DFT results

Within r²SCAN, the (10-11) surface plane of hcp Ru (No. 194) (d_slab = 4.1 Å) is found to have a mean nearest-neighbor separation of 2.486 Å, a film thickness t from the outermost nuclear positions of 2.150 Å and a shortest interatomic distance of 2.418 Å. Within r²SCAN, the (001) surface plane of PtCuZn3 (No. 15) (d_slab = 8.7 Å) is found to have a mean nearest-neighbor separation of 2.589 Å, a film thickness t from the outermost nuclear positions of 6.929 Å and a shortest interatomic distance of 2.539 Å. A (100) surface slab of BaAgCuSb2 (thickness t ≈ 7 Å (ordered-cell indices), Au substitution at the outermost Cu sites) was studied in PBEsol, where its mean nearest-neighbor separation equals 2.832 Å, its vertical distance between the top and bottom atoms equals 5.282 Å and its dNN between a substituted site and the rest of the film equals 2.676 Å. Within PBEsol, the (0001) surface plane of rhombohedral NdOF (d_slab = 6.5 Å) is found to have a mean nearest-neighbor separation of 2.365 Å, a film thickness t from the outermost nuclear positions of 4.683 Å and a shortest interatomic distance of 2.333 Å. Within r²SCAN, the (100) surface plane of Ga3N2P (No. 5) (d_slab = 15.2 Å) is found to have a mean nearest-neighbor separation of 2.004 Å, a film thickness t from the outermost nuclear positions of 14.59 Å and a shortest interatomic distance of 1.851 Å. The (101) surface of Nb5Te4 (I4/m) (13.7 Å film) was studied in r²SCAN, where its mean nearest-neighbor separation equals 2.782 Å, its film thickness t from the outermost nuclear positions equals 12.99 Å and its shortest interatomic distance equals 2.681 Å. The (101) surface plane of Ti3CoZn2 (No. 123) (d_slab = 11.5 Å) was studied in r²SCAN (remark: doubtful), where its mean nearest-neighbor separation equals 2.553 Å, its film thickness t from the outermost nuclear positions equals 11.05 Å and its shortest interatomic distance equals 2.269 Å. Within r²SCAN+D3(BJ), a 2D sheet of WMoS3Se (No. 8) (5L) is found to have a mean nearest-neighbor separation of 2.421 Å, a vertical distance between the top and bottom atoms of 28.53 Å and an average interlayer spacing of 6.315 Å. Within HSE06, the (11-20) surface plane of Li3CuCl4 (No. 160) (d_slab = 5.7 Å) is found to have a mean nearest-neighbor separation of 2.285 Å, a film thickness t from the outermost nuclear positions of 4.113 Å and a shortest interatomic distance of 2.257 Å. A (11-20) film of MnFe2Co (about 7 Å thick, with Pd for the outermost Mn) was studied in PBEsol (remark: doubtful), where its mean nearest-neighbor separation equals 2.373 Å, its vertical distance between the top and bottom atoms equals 6.701 Å and its dNN between a substituted site and the rest of the film equals 2.524 Å. The (010) surface plane of MgPt2Si2 (No. 12) (d_slab = 3.4 Å) was studied in r²SCAN, where its mean nearest-neighbor separation equals 2.427 Å, its film thickness t from the outermost nuclear positions equals 3.003 Å and its shortest interatomic distance equals 2.325 Å. Within r²SCAN, the (10-10) surface plane of C14 YRu2 (d_slab = 9.0 Å) is found to have a mean nearest-neighbor separation of 2.643 Å, a film thickness t from the outermost nuclear positions of 7.763 Å and a shortest interatomic distance of 2.404 Å. The (110) surface plane of Sr4CaO5 (No. 87) (d_slab = 5.6 Å) was studied in HSE06, where its mean nearest-neighbor separation equals 2.360 Å, its film thickness t from the outermost nuclear positions equals 4.266 Å and its shortest interatomic distance equals 2.337 Å. Within r²SCAN, the (11-20) surface of Ti4CP2N (P-3m1) (7.8 Å film) is found to have a mean nearest-neighbor separation of 2.151 Å, a film thickness t from the outermost nuclear positions of 6.982 Å and a shortest interatomic distance of 2.021 Å. Within r²SCAN, the (11-20) surface plane of BaSrCu2Si2 (No. 164) (d_slab = 4.1 Å) is found to have a mean nearest-neighbor separation of 2.550 Å, a film thickness t from the outermost nuclear positions of 2.593 Å and a shortest interatomic distance of 2.171 Å. Within r²SCAN, the (110) surface plane of PdAu2Sn4 (No. 12) (d_slab = 3.9 Å) is found to have a mean nearest-neighbor separation of 2.660 Å, a film thickness t from the outermost nuclear positions of 2.845 Å and a shortest interatomic distance of 2.634 Å.